First-principles data

crystal	space group	system	functional	remark	result
zirconium silicate	I41/amd	La replacing Zr complexed with an O vacancy defect (LaZr–VO), charge -2, spin 1/2, about Cs symmetry, nucleus: O with 1 Si at 1.69 Å and 2 Zr at 2.11 to 2.32 Å, 2.32 Å from the atom with the most spin	PBEsol on HSE06 geometries	-	isotropic part of the ¹⁷O hyperfine tensor 5.36 MHz; A_dip(¹⁷O) (A∥ = A_iso + 2A_dip) 0.70 MHz; C_Q(¹⁷O) -2.06 MHz; net spin within the atom's Voronoi cell 0.007 electrons
pristine (110) face of RuAl	-	ordered monolayer of the thiol C12H10S (R-SH → RS* + ½ H2, R = biphenyl-4-yl), 3.19 molecules per square nanometre, with 2 in the computational cell	optB88-vdW on rev-vdW-DF2 geometries	not checked against measurements; r2SCAN+rVV10's magnetism here may be an artefact; a ring has leant over, and binds through its carbons	reaction energy per molecule relative to the uncoated surface and gas-phase molecules (negative = favorable) -2.92 eV
bulk GaF3	R-3c	etch reaction GaF3(s) + pyridine(g) → GaF3(py)(g) (py = pyridine)	RPBE//r2SCAN+rVV10	only r2SCAN+rVV10 has a lab check's verdict	overall reaction energy per removed atom -0.20 eV
reaction Ti(N(CH3)2)4* → Ti(CH3NCH2)(N(CH3)2)3* + H* on Si-terminated C54-TiSi2(111) precovered with 8.8 Cl per nm²	-	slab cell with a surface area of 1.82 nm²	optB88-vdW//rev-vdW-DF2	the same calculation in rev-vdW-DF2 missed its lab check on clean surfaces' barriers; the layer has a lower arrangement that the search missed; the surface itself rearranges; the layer rearranges into a higher form than its reference, and a lower one may exist; may include a further rebuilding of the surface	saddle-point energy with respect to the gaseous reactant 0.46 eV
amorphous Ga-Zn-O with Ga:Zn = 1:5	-	Ga atom (with a share of the trapped electrons; neighbours O at 1.92, 2.01 and 2.02 Å; nearest metal Zn at 2.70 Å; 1.53 Å from the defect) at an O vacancy holding one H (charge -1; as H on metal; the missing O was bonded to 1 Ga and 2 Zn; nearest metals Ga at 1.5 Å, Zn at 1.5 Å, Zn at 1.9 Å, Zn at 3.1 Å and Zn at 3.2 Å)	DFT-r2SCAN	a learned potential made the glass; it may ionize in a larger cell; metals trap two of the electrons, and in HSE06 such forms are almost never as stable as charge +1	excess s-electron population in the atomic sphere over that of the same atom in the absence of the defect 0.18
hafnium nitride	Fm-3m	freestanding (100) thin film (t = 0.23 nm), 1-atomic-layer slab, [001] transport direction, 300 K	DFT-r2SCAN	not checked against measurements; magnetic here, unlike the bulk, perhaps spuriously; functionals differ widely on its moments; another spin state competes	ballistic conductance per unit width at E − E_F = -0.2 eV 1.62 G₀/nm; ballistic conductance per unit width at E − E_F = -0.1 eV 1.60 G₀/nm; ballistic conductance per unit width at E − E_F = +0.1 eV 1.80 G₀/nm; ballistic conductance per unit width at E − E_F = +0.2 eV 2.22 G₀/nm
a-SiOₓ (x = 1.5, Si44O66 model)	-	one triplet O2 molecule, at one cell's bottleneck, in a ring of 7 Si and 5 O atoms, centred 1.99 Å from the nearest atom of the undisturbed glass, closest contact O to O 2.43 Å	r2SCAN+rVV10	the glass is a bond-switching model; the search can miss sites where the gas takes an electron or reacts	distance covered in the barrier-crossing hop 6.4 Å; max. net displacement of a matrix atom in the diffusion jump 0.1 Å; saddle-point energy of that single hop relative to its higher-energy endpoint (lower-precision settings) 1.11 eV; single-hop migration barrier from the deeper site (coarser settings) 1.21 eV
YAl3N4	Cm	Sc replacing Y (ScY), atomically ordered alloy	DFT-r2SCAN	-	scandium Bader net charge at a total defect charge of 0 1.86 e
gas-phase protolysis Pt(MeCp)(CH3)2I + HI → Pt(MeCp)(CH3)I2 + CH4	-	-	PBE0-D3(BJ)//ωB97X-D3(BJ)	the same calculation in ωB97M-V missed its lab check on activation energies	298 K enthalpy of the transition structure for elementary step 1 of 2 on the singlet PES relative to infinitely separated reactants 80.4 kJ mol⁻¹
monoclinic gallium(III) oxide	-	Cd replacing Ga (CdGa), charge 0, spin 1/2, on the Ga site with 6 O at a mean 2.00 Å, about C1 symmetry, nucleus: O with 3 Ga at 1.85 to 2.05 Å and 1 Cd at 2.21 Å, 3.07 Å from the atom with the most spin	r2SCAN on HSE06 geometries	in a test radical the isotropic part was over 25% off the all-electron value	isotropic part of the ¹⁷O hyperfine tensor -5.57 MHz; A_dip(¹⁷O) (A∥ = A_iso + 2A_dip) -8.37 MHz
bare monoclinic ZrO2(-111)	-	Br atom (bonded to H, and to Zr of the surface) of intact adsorbed HBr, coverage 0.75 per nm²	PBEsol ΔSCF on r2SCAN+rVV10 geometries	not checked against measurements; at best metastable, as a reacted form is lower	Br 3d5/2 binding energy minus that of Br bonded to H in gaseous HBr -0.69 eV
splitting of CH3OH* into CH3* and OH* on the (321) face of molybdenum with preadsorbed iodine at 6.3 × 10¹⁴ cm⁻²	-	slab cell with a surface area of 1.11 nm²	optB88-vdW//rev-vdW-DF2	the same calculation in rev-vdW-DF2 missed its lab check on clean surfaces' barriers; a structure isn't fully relaxed; the program warned about an electronic state	activation barrier relative to the adsorbed reactant 1.33 eV; reverse activation barrier from the separately adsorbed products 2.62 eV; saddle-point energy with respect to the gaseous reactant 0.55 eV; difference in gas-referenced transition-state energy between the covered and clean surfaces (covered − clean) 0.88 eV
beta-silicon nitride	-	P replacing Si complexed with Ti replacing Si (PSi–TiSi), charge -2, spin 1/2, about C1 symmetry, nucleus: Si with 4 N at 1.67 to 1.75 Å, 3.1 Å from the atom with the most spin	r2SCAN on HSE06 geometries	-	net spin within the atom's Voronoi cell 0.004 electrons
the aqueous cleavage of the Sn-N bond of Sn(OH)3-NHSn(OH)3 (a cluster model of the oxidised surface of a nitride of Sn) by H3PO4	-	3 further explicit waters, etchant at 1 mol/L, a path on which the metal first binds the new group	PBE0-D3(BJ)/SMD//B3LYP-D4	this method missed its lab check; rough, as its top isn't a saddle; the metal has fewer neighbors than in many solids, so may react far more easily than its film; the metal may hold too few waters; ωB97M-V's barriers on metals are below measured ones; forms with a further bridge, which can be much lower, were left out	log10 of the per-bond transition state theory rate in s⁻¹ at 25 °C in 1 M etchant 1.6
MgZn3Se4	P-43m	P on Mg's site, an ordered alloy	DD-RSH-CAM	-	nearest-neighbour P–Se distance, charge state 0 2.48 Å; displacement of P from the lattice site in charge state 0 0.63 Å; nearest-neighbour P–Zn distance, charge state -1 2.43 Å; displacement of P from the lattice site in charge state -1 0.81 Å; nearest-neighbour P–Se distance, charge state -2 2.27 Å; displacement of P from the lattice site in charge state -2 1.45 Å
clean (100) surface of germanium with p(2×2) ordering of buckled dimers	-	Se atom (in HSe; bonded to H, and to Ge of the surface) of reacted H2Se (split into HSe (on Ge) and H (on Ge)), surface coverage 0.78 nm⁻²	r2SCAN on r2SCAN+rVV10 geometries	other products may be lower	ground-state q_Bader(Se) -0.24 e; Bader charge on core-ionised Se, counting the hole's positive charge -0.04 e; screening electrons gained by the adsorbate with the core hole (Bader count, which overstates charge transfer) 0.48
hydroxylated alpha-Al2O3 (0001) carrying 15.3 × 10¹⁴ bridging OH/cm²	-	band of the skeletal bend at C bonded to O and Ru (mixed with the skeletal bend at C bonded to three C and Ru; skeletal bend at Ru bonded to six C and O; the 3rd highest in wavenumber of 3 such; one mode per cell) at the reacting site after the step Ru(dmbd)(CO)3 → Ru(dmbd)(CO)2* + CO (dmbd = 2,3-dimethylbutadiene), 1.4 nm² per periodic cell	rev-vdW-DF2	not checked against measurements; the product may have lower forms; less sure, as it couples to atoms that were held	surface-normal component of the infrared intensity per cell 0.0 km/mol
amorphous In-Zn oxide (In:Zn = 1:2)	-	In atom (bonded to 6 O; 3.73 Å from the defect) at an O vacancy with one H 2.5 Å away (charge -1; as H on metal; the missing O was bonded to 1 In and 3 Zn; the metals nearest to the vacant site are In at 1.6 Å, Zn at 1.8 Å, Zn at 1.8 Å, Zn at 2.1 Å and In at 3.4 Å)	DFT-r2SCAN	such values missed their lab check, which had only other elements; a learned potential made the glass; it may ionize in a larger cell; metals trap two of the electrons, and in HSE06 such forms are almost never as stable as charge +1	QCC C_Q for In-115 -141 MHz; EFG asymmetry parameter η 0.79
lone Ir adatom at a square-microfaceted A step on Os(0001)	-	-	transition-state theory on PBEsol with r2SCAN+rVV10's prefactor	the same calculation in r2SCAN+rVV10 missed its lab check on barriers	rate constant k(25 °C) per path for descent of the step by hopping 0.26 s⁻¹; rate constant k(100 °C) per path for descent of the step by hopping 100 s⁻¹; rate constant k(250 °C) per path for descent of the step by hopping 98000 s⁻¹; rate constant k(400 °C) per path for descent of the step by hopping 4.4e+06 s⁻¹
non-crystalline In–Ga–Zn oxide with [In]:[Ga]:[Zn] = 10:1:1	-	In atom (bonded to 6 O; 3.53 Å from the defect) at interstitial H (charge -1; as a hydroxyl; nearest metals Zn at 2.5 Å, In at 2.6 Å, In at 2.8 Å, In at 2.9 Å and In at 3.3 Å)	DFT-r2SCAN	such values missed their lab check, which had only other elements; a learned potential made the glass; it may ionize in a larger cell; metals trap two of the electrons, and in HSE06 such forms are almost never as stable as charge +1	QCC C_Q for In-115 289 MHz; EFG asymmetry parameter η 0.31
substitutional nitrogen impurity (N_O) in an amorphous oxide of Ga and Zn in the atomic ratio 1:2	-	-	DD-PBE0	a learned potential made the glass; not checked against measurements, and a related check on crystals missed	standard deviation over sites of the reaction energy for filling the O vacancy from ½N2 (charge 0 when empty, -1 when filled, Fermi level at the CBM) 0.45 eV; standard deviation over sites of the reaction energy for filling the O vacancy from ½N2 (charge +2 when empty, -1 when filled, Fermi level at the CBM) 0.67 eV
non-polar orthorhombic (Pbcn) Hf0.75Zr0.25O2 with La on 6.25% of the cation sites and compensating vacancies on 1.56% of the O sites	-	stress-free, one quasi-random Hf23Zr7La2O63 cell	DFT-r2SCAN	not checked against measurements	shortest cell edge in the pseudocubic setting 4.980 Å; intermediate pseudocubic lattice constant 5.248 Å; long-axis lattice parameter of the pseudocubic cell 5.717 Å
Si–Si bond cleavage in the silicon cluster model SiHF2-SiH3 by OH⁻ in the presence of N(CH3)4⁺ in aqueous solution	-	associative reaction path, 1 M etchant as a preformed complex, 3 added explicit waters	LC-ωPBE-D3(BJ)/SMD//B3LYP-D4	this method missed its lab check; the change with temperature is unreliable	base-10 logarithm of the per-bond Eyring rate in s⁻¹ at 80 °C and a pre-associated etchant concentration of 1 mol L⁻¹ 2.7
amorphous In-Ga oxide (In:Ga = 1:5)	-	O atom (neighbours Ga at 1.89 Å (which has 4 O), Ga at 1.93 Å (5 O), In at 2.25 Å (6 O), Ga at 2.26 Å (5 O)), defect-free, quenched sample 6	LAK ΔSCF on r2SCAN geometries	not checked against measurements; a learned potential made the glass	XPS chemical shift ΔE_b of the O 1s level relative to its mean in the defect-free film 0.41 eV